We ran r²SCAN+rVV10 on Ba3InP (C2/m) and found that its orbital-resolved DOS at E$_{F}$ for Ba 5d (eV⁻¹ per Ba atom) is 0.34, its orbital-resolved DOS at E$_{F}$ for In 5s (eV⁻¹ per In atom) is 0.007, its orbital-resolved DOS at E$_{F}$ for In 5p (eV⁻¹ per In atom) is 0.80 and its orbital-resolved DOS at E$_{F}$ for P 3p (eV⁻¹ per P atom) is 0.068.